DFT results

| crystal | system | method | remark | A$_{iso}$(⁷⁵As) [MHz] | ⁷⁵As anisotropic hyperfine constant b (A∥ = a + 2b) [MHz] |
|---|---|---|---|---|---|
| zinc-blende AsGa | Ga on the As site paired with a missing As atom ($\mathrm{Ga_{As}}$–$\mathrm{v_{As}}$), charge 0, spin 1/2, about C1 symmetry, nucleus: As with 4 Ga at 2.45 to 2.47 Å, 4.21 Å from the atom with the most spin | r2SCAN on HSE06 geometries | the isotropic part lacks core polarization; in a test radical the isotropic part was over 25% off the all-electron value | 28.7 | 8.58 |